DFT results

## Rb2Au2Se3S [Amm2]
HSE06 results
remark: doubtful: it includes the strain energy of another functional's geometry
energy of mixing ΔE_mix (reference states: RbAuS2 and RbAuSe2, both in space group P4/mbm): 4.114 meV/atom